optB88-vdW//rev-vdW-DF2 run on the reaction SiF(CH3)2* → SiFCH3* + CH3* on Mo(110) (remark: not checked against measurements) finished: energy of reaction with all species adsorbed separately = -0.16 eV
r²SCAN+rVV10//rev-vdW-DF2 run on the reaction RuHF4* → RuF4* + H* on Ru(0001) (remark: this method puts whole depositions too far uphill) finished: energy of reaction with all species adsorbed separately = -0.47 eV